Simulation summary

| formula | space group | system | theory | remark | result |
|---|---|---|---|---|---|
| Ag2ZnSiTe4 | I-42m, No. 121 | Ge_Si defect, 1 in 5 | r²SCAN+D3(BJ) | doubtful: it includes the strain energy of another functional's geometry | ΔE_sub 0.1 eV |
| Sc4Cu3Ag3 | Amm2, No. 38 | - | HISS | - | computed band gap 0.0 eV |
| Sc6Rh5Ge | Immm, No. 71 | - | PET-MAD-S 1.6 (machine-learned potential) | - | mean atomic volume 17 Å³/atom |
| MgCu2SiS2TeSe | Cm, No. 8 | - | DFT-HSE06 | - | Debye temperature from elastic constants 294.4 K |
| CdIn2O4 | I4_1/amd, No. 141 | Ru_In defect, 1 in 8 | DFT-r2SCAN | - | length of lattice vector a 6.475 Å; c 9.168 Å; avg. dopant–NN distance (6 neighbors) 2.080 Å; relative change in volume per atom -1.282 % |
| Sr2AuGa4Ge3 | P-4m2, No. 115 | Ag_Au defect, 1 in 4 | DFT-r2SCAN | - | ΔE_sub 0.8 eV |
| CdSnTe2 | P4/mmm, No. 123 | - | DFT-r2SCAN | - | density ρ 6.729 g cm⁻³; mean nearest-neighbour (NN) spacing 3.105 Å; average distance between Sn and its 6 nearest neighbours 3.107 Å; average distance between Cd and its 6 nearest neighbours 3.107 Å |
| Fe2IrRh3Pt3 | Cm | - | DFT-r2SCAN | not the ground state | magnetization M 1.0 μB/atom |
| fcc Co (111) | - | 4.0 Å film | DFT (LDA) | doubtful | magnetization M 1.7 μB/atom |
| PtAg5 | Pm, No. 6 | - | EAM (force field) | - | mean atomic volume 16 Å³/atom |
| CsLiSeO4 | F-43m, No. 216 | - | DFT-HSE06 | - | average electron effective mass 0.57 mₑ |
| Hf2TiNbSi8 | C222, No. 21 | Ta_Hf defect, 1 in 8 | DFT-r2SCAN | - | length of lattice vector a 4.912 Å; cell length b 8.429 Å; c 8.702 Å; avg. dopant–NN distance (10 neighbors) 2.720 Å; relative change in volume per atom -0.734 % |